Computed values

compound, case, theory, remark, "core-level F 1s binding energy (from the vacuum level of the adsorbate-free surface, calibrated to one measured line) [eV]"
fluorinated (-111) face of monoclinic-phase HfO₂ carrying 18.3 fluorine atoms per square nanometer, "surface F atom (bonded to Hf; 0.5 Å below the adsorbate-free surface's top heavy atom) beside intact adsorbed SiHMe3, θ = 0.76 nm⁻²", r2SCAN ΔSCF on r2SCAN+rVV10 geometries, "its lab check passed, but had no case like this; the surface is metastable, as it has a lower form; a bond of the surface opens", 691.20